orthorhombic ThTcCo [Imma], temperature: 1200; PET-OMat, by classical dynamics; mean linear thermal expansion coefficient from 300 to 1200 K by molecular dynamics with a universal interatomic potential 11.9 ppm/K